DFT results

## Si: silicon with 1 C, 2 O and 2 H added, structure 76d767
PBEsol results
net change in energy since the start: -0.27 eV